{"formula": "monoclinic Zn4Fe2O7 (zinc iron oxide)", "sg": "C2/m", "xc": "r2SCAN+U", "volumetric mass density [g/cm3]": 3.81, "decomposition energy (negative if stable) [meV atom⁻¹]": 170}
{"formula": "VO(AsO4)", "sg": "P4/n", "xc": "r2SCAN+D4", "volumetric mass density [g/cm3]": 4.21, "decomposition energy (negative if stable) [meV atom⁻¹]": -17}
{"formula": "monoclinic CuNi40IrTe32 (copper nickel iridium telluride)", "sg": "Pm", "xc": "r²SCAN", "volumetric mass density [g/cm3]": 7.95, "decomposition energy (negative if stable) [meV atom⁻¹]": 21, "atomization energy per atom [eV/atom]": 3.80, "density of states at the Fermi level [per eV per atom]": 0.66}
{"formula": "monoclinic NbMo3Co4Si4 (niobium molybdenum cobalt silicide)", "sg": "Cm", "xc": "r²SCAN", "volumetric mass density [g/cm3]": 8.27, "decomposition energy (negative if stable) [meV atom⁻¹]": 20, "atomization energy per atom [eV/atom]": 5.55, "density of states at the Fermi level [per eV per atom]": 0.59}
{"formula": "monoclinic ZnAl6GeP8", "sg": "Cm", "xc": "r²SCAN", "volumetric mass density [g/cm3]": 2.78, "decomposition energy (negative if stable) [meV atom⁻¹]": 26, "atomization energy per atom [eV/atom]": 3.98}
{"formula": "hexagonal ReB4 (rhenium boride)", "sg": "P63/mmc", "xc": "r²SCAN", "volumetric mass density [g/cm3]": 9.52, "decomposition energy (negative if stable) [meV atom⁻¹]": 73, "atomization energy per atom [eV/atom]": 6.66, "density of states at the Fermi level [per eV per atom]": 0.18}
{"formula": "monoclinic InAl2Sb3 (indium aluminum antimonide)", "sg": "Cc", "xc": "r2SCAN+rVV10", "volumetric mass density [g/cm3]": 4.80, "decomposition energy (negative if stable) [meV atom⁻¹]": 1, "atomization energy per atom [eV/atom]": 3.31}
{"formula": "orthorhombic CoTe3 (cobalt telluride)", "sg": "Pnnm", "xc": "r²SCAN", "volumetric mass density [g/cm3]": 7.47, "decomposition energy (negative if stable) [meV atom⁻¹]": 35, "atomization energy per atom [eV/atom]": 2.97, "density of states at the Fermi level [per eV per atom]": 0.17}